{"compound": "carbon (C)", "space_group": "R-3m", "system": "O_{C} center (site 2 of 2), sublattice concentration 1/64", "method": "r2SCAN+rVV10", "lattice constant a [Å]": 2.455, "lattice constant c [Å]": 20.42, "mean distance from the doped site to its 3 nearest neighbours [Å]": 1.483, "change in volume per atom [%]": -0.537}
{"compound": "zirconium monogermanide (ZrGe)", "space_group": "P6₃/mmc", "method": "DFT-PBE", "lattice constant a [Å]": 3.811, "lattice constant c [Å]": 6.847, "density [g/cm³]": 6.318, "mean distance to the nearest neighbour [Å]": 2.788, "shortest distance between two atoms [Å]": 2.788}
{"compound": "γ-nickel orthosilicate", "system": "Ge_{Si} center, sublattice concentration 1/4", "method": "DFT-PBEsol", "lattice constant a [Å]": 8.067, "mean distance from the doped site to its 4 nearest neighbours [Å]": 1.791, "change in volume per atom [%]": 1.712}
{"compound": "YLuO₂F₂", "space_group": "R3m", "system": "S_{F} center (next to 3 F, 1 Lu, 3 O and 3 Y), sublattice concentration 1/8", "method": "DFT-PBEsol", "lattice constant a [Å]": 3.699, "lattice constant c [Å]": 21.29, "mean distance from the doped site to its 10 nearest neighbours [Å]": 2.867, "change in volume per atom [%]": 11.37}
{"compound": "Al₇Ga₇SbAs₁₃", "space_group": "R3", "method": "DFT-PBEsol", "lattice constant a [Å]": 10.70, "lattice constant c [Å]": 19.81}
{"compound": "CdHgTe₂ (cadmium mercury telluride)", "space_group": "P3m1", "system": "Al_{Hg} center, sublattice concentration 1/9", "method": "DFT-PBEsol", "lattice constant a [Å]": 4.613, "lattice constant c [Å]": 7.462, "mean distance from the doped site to its 4 nearest neighbours [Å]": 2.655, "change in volume per atom [%]": -0.353}
{"compound": "Cd₅S₃Se₂", "space_group": "R3m", "system": "Cl_{S} center (site 1 of 3), dopant: Cl, 11.1%", "method": "DFT-PBEsol", "lattice constant a [Å]": 4.226, "lattice constant c [Å]": 51.67, "mean distance from the doped site to its 4 nearest neighbours [Å]": 2.774, "change in volume per atom [%]": 1.900}
{"compound": "alpha-quartz silica", "system": "Ga_{Si} center, sublattice concentration 1/9", "method": "DFT-r2SCAN", "lattice constant a [Å]": 5.025, "lattice constant c [Å]": 5.452, "mean distance from the doped site to its 4 nearest neighbours [Å]": 1.814, "change in volume per atom [%]": 3.373}
{"compound": "ZnMg₂SSe₂", "space_group": "I-4m2", "system": "As_{Zn} center, dopant: As, 11.1%", "method": "DFT-r2SCAN", "lattice constant a [Å]": 4.130, "lattice constant c [Å]": 16.98, "mean distance from the doped site to its 4 nearest neighbours [Å]": 2.668, "change in volume per atom [%]": 1.109}
{"compound": "otavite (CdCO3)", "space_group": "R-3c", "system": "B substituting for C, 12.5% B", "method": "DFT-r2SCAN", "lattice constant a [Å]": 4.962, "lattice constant c [Å]": 16.33, "mean distance from the doped site to its 3 nearest neighbours [Å]": 1.364, "change in volume per atom [%]": 0.201}
{"compound": "indium (In)", "space_group": "Fm-3m", "method": "DFT (LDA)", "lattice constant a [Å]": 4.606, "density [g/cm³]": 7.806, "mean distance to the nearest neighbour [Å]": 3.257, "shortest distance between two atoms [Å]": 3.257, "experiment": "In (A6, I4/mmm): density 7.31 g/cm³ (298 K)"}
{"compound": "1T-hafnium disulfide", "space_group": "P-3m1", "system": "As_{S} center, -1% (0001) epitaxial strain, dopant fraction 1/18", "method": "PBE+D3(BJ)", "lattice constant a [Å]": 3.569, "lattice constant c [Å]": 5.715, "mean distance from the doped site to its 3 nearest neighbours [Å]": 2.676, "change in volume per atom [%]": -1.081}
{"compound": "lithium gallate (LiGaO₂)", "space_group": "P4/mmm", "method": "DFT-PBEsol", "lattice constant a [Å]": 2.958, "lattice constant c [Å]": 3.818, "density [g/cm³]": 5.400, "mean distance to the nearest neighbour [Å]": 1.909, "mean distance from Ga to its 6 nearest neighbours [Å]": 2.031, "experiment": "LiGaO2 (orthorhombic, point group mm2, Pna21): density 4.187 g/cm³ (single crystal)"}
{"compound": "InAlO₃ (indium aluminum oxide)", "space_group": "P6₃/mmc", "method": "DFT-PBEsol", "lattice constant a [Å]": 3.256, "lattice constant c [Å]": 11.91}
{"compound": "GaAl2AsSb2", "space_group": "P3m1", "system": "Te substituting for Sb (next to 1 Al and 3 Ga), 1 in 8", "method": "DFT-PBE", "lattice constant a [Å]": 4.312, "lattice constant c [Å]": 10.51, "mean distance from the doped site to its 4 nearest neighbours [Å]": 2.765, "change in volume per atom [%]": 1.276}
{"compound": "FeSi-type cobalt monogermanide", "method": "DFT-r2SCAN", "lattice constant a [Å]": 4.579, "density [g/cm³]": 9.104, "mean distance to the nearest neighbour [Å]": 2.356, "shortest distance between two atoms [Å]": 2.356, "experiment": "a = 4.637 Å (FeSi type (B20)); CoGe (Ni3Sn4 type, C2/m): density 8.24 g/cm³ (pycnometric)"}